[rev-vdW-DF2//r2SCAN+rVV10] GaN(10-10), with one NH2 on each top Ga and one H on each top N, after replacing 1.0 NH2 per nm² by Br, reaction NH2(surface) + HBr(g) → Br(surface) + NH3(g), 0.99 nm² cell (remark: not checked against measurements): ΔE_r averaged over coverage from 0 to this value = -1.14 eV
[RPBE//r2SCAN+rVV10] H-passivated 4H-SiC(0001), one H per surface Si, after H→Cl exchange of 3.1 atoms per nm², reaction H(surface) + 1/2 Cl2(g) → Cl(surface) + 1/2 H2(g), 0.98 nm^2 surface supercell (remark: r2SCAN+rVV10 missed its lab check on metals; on the hexagonally stacked one of this polytype's two terraces): ΔE_r averaged over coverage from 0 to this value = -1.52 eV
[RPBE//r2SCAN+rVV10] rearranged bare monoclinic ZrO2(001) after adsorption of 11.2 HF/nm², reaction HF(g) → HF(surface, split or whole), 1.07 nm^2 surface supercell (remark: not checked against measurements; a rebuilt layer, which a real surface needn't reach): ΔE_r averaged over coverage from 0 to this value = -0.98 eV, average reaction energy from 8.4 per nm² to this coverage = -0.61 eV
[r2SCAN+rVV10] initially bare tetragonal SrTiO3(001), SrO-ended, after replacing 7.4 O per nm² by S, reaction O(surface) + 1/2 S2(g) → S(surface) + 1/2 O2(g), 1.21 nm^2 surface supercell (remark: not checked against measurements; a rebuilt layer, which a real surface needn't reach): ΔE_r averaged over coverage from 0 to this value = 1.43 eV
[rev-vdW-DF2//r2SCAN+rVV10] Ge(100) slab with S surface coverage of 0.8 atoms per square nanometre, built from the bare p(2×2) surface with buckled dimers, reaction S(g) → S(surface), 1.28 nm^2 surface supercell (remark: r2SCAN+rVV10 missed its lab check on metals): ΔE_r averaged over coverage from 0 to this value = -3.87 eV
[rev-vdW-DF2//r2SCAN+rVV10] initially bare m-WO3(001) at an oxygen replacement density of 1.8 nm⁻², with 2 Cl taking the place of each O, reaction O(surface) + 2 HCl(g) → 2 Cl(surface) + H2O(g), 1.08 nm^2 surface supercell (remark: not checked against measurements): ΔE_r averaged over coverage from 0 to this value = -0.49 eV, average reaction energy from 0.9 per nm² to this coverage = -0.70 eV
[HSE06//r2SCAN+rVV10] Si(100) slab with N surface coverage of 10.2 atoms per square nanometre, built from the bare p(2×2) surface with buckled dimers, reaction NH3(g) → N(surface) + 3/2 H2(g), 1.18 nm^2 surface supercell (remark: r2SCAN+rVV10 missed its lab check on metals; a rebuilt layer, which a real surface needn't reach): ΔE_r averaged over coverage from 0 to this value = -0.26 eV
[rev-vdW-DF2//r2SCAN+rVV10] initially bare Ag(100), after adsorbing 9.0 O per nm², reaction 1/2 O2(g) → O(surface), 1.33 nm² cell (remark: r2SCAN+rVV10 missed its lab check; a rebuilt layer, which a real surface needn't reach): ΔE_r averaged over coverage from 0 to this value = -0.59 eV, average reaction energy from 6.0 per nm² to this coverage = -0.46 eV